Computed values

Task: estimate the SevenNet-0 (machine-learned potential) result for Zr3GaC (space group Cmcm).
Answer: E_form -0.68 eV per atom

Task: estimate the HSE06 result for Sc₃Ru₂Fe (space group Cmmm, No. 65) (remark: doubtful: it includes the strain energy of another functional's geometry).
Answer: E_form -0.50 eV per atom

Q: What does r2SCAN+D4 give for Ag₂InGaO₄ (space group P2/c, No. 13) (2/2 SL) (remark: doubtful: it includes the strain energy of another functional's geometry)?
A: The E_form is -1.37 eV per atom.

Q: What does PET-OMat-S (machine-learned potential) give for LaRhIn₂ (space group Cmcm, No. 63)?
A: The E_form is -0.66 eV per atom.

Task: estimate the optPBE-vdW result for SbGaSe₂Te (space group R3m, No. 160) (remark: doubtful: it includes the strain energy of another functional's geometry).
Answer: E_form -0.25 eV per atom

Task: estimate the r2SCAN result for NbVRu3Ge2 (space group R3m) (2 + 2 superlattice).
Answer: E_form -0.43 eV per atom

Q: What does PET-OMat-S (machine-learned potential) give for Ca₂ZnCdP₂ (space group Cm, No. 8) (1/1 SL)?
A: The E_form is -0.72 eV per atom.

Task: estimate the HSE06 result for SrPtSnSiGe (space group P4mm, No. 99) (1/1 SL).
Answer: E_form -0.65 eV per atom

Task: estimate the PET-OMAD-S (machine-learned potential) result for Mo₄C₃ (space group R-3m, No. 166).
Answer: E_form -0.03 eV per atom

Q: What does r2SCAN+SOC give for Ta3Ti3WIr5 (space group Cmm2) (1 + 1 superlattice) (remark: doubtful: it includes the strain energy of another functional's geometry)?
A: The E_form is -0.65 eV per atom.

Q: What does HSE06 give for Zn2GaAl (space group C2/m)?
A: The E_form is 0.04 eV per atom.

Task: estimate the LAK result for VAg₂ (space group C2/m, No. 12) (remark: doubtful: it includes the strain energy of another functional's geometry).
Answer: E_form 0.53 eV per atom

Q: What does r2SCAN give for NaCuMnTeSe (space group P3m1, No. 156) (2/2 SL)?
A: The E_form is -0.71 eV per atom.

Q: What does r2SCAN give for Cs₄Cd₄P₂BiSb (space group P4mm, No. 99) (1/1 SL)?
A: The E_form is -0.43 eV per atom.

Task: estimate the optPBE-vdW result for HfZrI₄Cl₂ (space group Pm, No. 6) (2/2 SL) (remark: doubtful: it includes the strain energy of another functional's geometry).
Answer: E_form -1.48 eV per atom

Q: What does RPA@r2SCAN give for CuGeAsTe (space group R3m, No. 160)?
A: The E_form is -0.03 eV per atom.

Q: What does PBEsol give for chalcopyrite copper indium diselenide (space group I-42d, No. 122)?
A: The E_form is -0.41 eV per atom.
When it is measured, the formation enthalpy is -0.52 eV/atom.

Task: estimate the LDA result for Ba₂Au₂GaSn (space group Pmc2₁, No. 26) (1/1 SL) (remark: doubtful: it includes the strain energy of another functional's geometry).
Answer: E_form -0.65 eV per atom

Task: estimate the PBEsol result for BaPtSnGe₂ (space group I4mm, No. 107).
Answer: E_form -0.70 eV per atom

Q: What does MACE-MPA-0 (machine-learned potential) give for NbWIr₆ (space group P-6m2, No. 187) (1/1 SL)?
A: The E_form is -0.44 eV per atom.

Q: What does PBEsol give for TaNbFe (space group Fmmm, No. 69)?
A: The E_form is -0.13 eV per atom.

Q: What does HSE06 give for Ti4NiPt (space group P4/nmm) (2 + 2 superlattice)?
A: The E_form is -0.52 eV per atom.

Q: What does PET-MAD-S 1.6 (machine-learned potential) give for Ag₂AsPSe₂ (space group P2₁/m, No. 11) (1/1 SL)?
A: The E_form is -0.08 eV per atom.

Task: estimate the PET-OMat-S (machine-learned potential) result for ZrMnCoPb (space group F-43m, No. 216) (remark: not the ground state).
Answer: E_form 0.11 eV per atom

Q: What does PBEsol+D3 give for ZnHg₂SSe₂ (space group Cmc2₁, No. 36) (remark: doubtful: it includes the strain energy of another functional's geometry)?
A: The E_form is -0.33 eV per atom.

Task: estimate the PBEsol result for Ir₃NiAu (space group P2/c, No. 13) (2/2 SL).
Answer: E_form 0.17 eV per atom

Task: estimate the r2SCAN result for BeMg₂SSe₂ (space group Imm2, No. 44).
Answer: E_form -1.29 eV per atom

Task: estimate the RPA@r2SCAN result for NbW₃ (space group Immm, No. 71).
Answer: E_form -0.04 eV per atom

Q: What does LDA give for TaCo₂Al (space group Fm-3m, No. 225) (remark: doubtful)?
A: The E_form is -0.50 eV per atom.

Q: What does PET-OMat-S (machine-learned potential) give for HfZrFe₇ (space group C2/m, No. 12) (2/2 SL)?
A: The E_form is -0.18 eV per atom.

Task: estimate the OFR2 result for hexagonal molybdenum phosphide (remark: doubtful: it includes the strain energy of another functional's geometry).
Answer: E_form -0.68 eV per atom

Task: estimate the LDA result for ZrTaNbMoS₈ (space group Cm, No. 8) (1/1 SL) (remark: doubtful: it includes the strain energy of another functional's geometry).
Answer: E_form -1.38 eV per atom